DFT results

## FeMn2B2 in #127
HISS results
average DOS within approximately ±0.2 eV of the Fermi level: 0.296 states/eV per atom
spin polarization P close to the Fermi level: -19.57 %
maximum local spin moment: 3.171 μB

## VTaB4 (11-20) surface in #191, film thickness 4.6 Å
hybrid DFT (HSE06) results
average DOS within approximately ±0.2 eV of the Fermi level: 0.294 states/eV per atom

## InCu4Au4 (100) surface in #87, film thickness 4.0 Å
HISS results
remark: doubtful
average DOS within approximately ±0.2 eV of the Fermi level: 0.247 states/eV per atom

## Mn2CoAl in P4mm, (110) surface, 6.0 Å film
hybrid DFT (HSE06) results
average DOS within approximately ±0.2 eV of the Fermi level: 0.366 states/eV per atom
spin polarization P close to the Fermi level: -26.71 %
maximum local spin moment: 4.179 μB

## Pb3Li8 (110) surface in #12, film thickness 12.1 Å
r2SCAN+rVV10+SOC results
average DOS within approximately ±0.2 eV of the Fermi level: 0.253 states/eV per atom

## Pd3RuSc4 (110) surface in #123, film thickness 6.8 Å
HISS results
average DOS within approximately ±0.2 eV of the Fermi level: 0.501 states/eV per atom

## FePdOTe (100) surface in #129, film thickness 7.7 Å
hybrid DFT (HSE06) results
average DOS within approximately ±0.2 eV of the Fermi level: 0.204 states/eV per atom
spin polarization P close to the Fermi level: 30.04 %
maximum local spin moment: 3.647 μB

## InScSr, film, in (100) orientation,, around 7 Å in thickness, indices relative to the ordered structure's axes, outermost In exchanged for Sn
DFT (r2SCAN) results
average DOS within approximately ±0.2 eV of the Fermi level: 1.171 states/eV per atom

## NbRuCu in I4mm
HISS results
average DOS within approximately ±0.2 eV of the Fermi level: 0.240 states/eV per atom
avg. Fermi velocity v_F: 2.987 10⁵ m/s

## Nb2HfB4 in #71
DFT (r2SCAN) results
average DOS within approximately ±0.2 eV of the Fermi level: 0.147 states/eV per atom

## InPd3 (311) surface in #221, film thickness 4.8 Å
hybrid DFT (HSE06) results
average DOS within approximately ±0.2 eV of the Fermi level: 0.361 states/eV per atom

## Co3Si (101) surface in #140, film thickness 6.0 Å
HSEsol results
average DOS within approximately ±0.2 eV of the Fermi level: 0.284 states/eV per atom
spin polarization P close to the Fermi level: 23.54 %
maximum local spin moment: 2.094 μB

## BiCa, film, in (10-10) orientation,, around 13 angstroms thick, outermost calcium swapped out for magnesium
DFT-PBEsol results
average DOS within approximately ±0.2 eV of the Fermi level: 0.535 states/eV per atom

## AlK2F6 (10-10) surface in #164, film thickness 9.7 Å
HISS results
remark: doubtful: a missing or small moment may come from starting with too little spin, or none
average DOS within approximately ±0.2 eV of the Fermi level: 0.627 states/eV per atom

## Al5CuPtCo (110) surface in #99, film thickness 8.0 Å
r2SCAN+rVV10 results
average DOS within approximately ±0.2 eV of the Fermi level: 0.342 states/eV per atom
spin polarization P close to the Fermi level: 4.21 %
maximum local spin moment: 1.162 μB

## RuHf2 in #123
HSEsol results
average DOS within approximately ±0.2 eV of the Fermi level: 0.545 states/eV per atom

## CuMgCa (100) surface in #129, film thickness 8.5 Å
hybrid DFT (HSE06) results
average DOS within approximately ±0.2 eV of the Fermi level: 0.433 states/eV per atom

## Ni6Sc2Si (0001) surface in #164, film thickness 15.9 Å
SG4 results
average DOS within approximately ±0.2 eV of the Fermi level: 0.487 states/eV per atom

## CuAgLa2, film, in (110) orientation,, around 8 angstroms thick, outermost silver swapped out for magnesium
optB88-vdW results
average DOS within approximately ±0.2 eV of the Fermi level: 1.173 states/eV per atom

## BaCaLa in P4/nmm, (100) surface, 5.9 Å film
DFT-PBEsol results
remark: doubtful
average DOS within approximately ±0.2 eV of the Fermi level: 1.794 states/eV per atom

## Pd2Ca4N (100) surface in #139, film thickness 9.3 Å
rev-vdW-DF2 results
remark: doubtful: the k-mesh, or the interpolation on it, may be too coarse
average DOS within approximately ±0.2 eV of the Fermi level: 0.364 states/eV per atom

## L12 Al3Dy
DFT-PBEsol results
average DOS within approximately ±0.2 eV of the Fermi level: 1.800 states/eV per atom
avg. Fermi velocity v_F: 1.588 10⁵ m/s
spin polarization P close to the Fermi level: -83.72 %
maximum local spin moment: 4.770 μB

## SrNbO3 in Pnma, (001) surface, 8.5 Å film
hybrid DFT (HSE06) results
average DOS within approximately ±0.2 eV of the Fermi level: 0.283 states/eV per atom

## Rh7V3, film, in (100) orientation,, ~13 Å thick ({110} of the parent cubic lattice), outermost Rh replaced by Au
DFT-PBEsol results
average DOS within approximately ±0.2 eV of the Fermi level: 0.951 states/eV per atom